DFT results

SnCu3(10-10) surface in #194, 9.5 Å film; GGA-PBEsol; γ_surf: 1.0 J m-2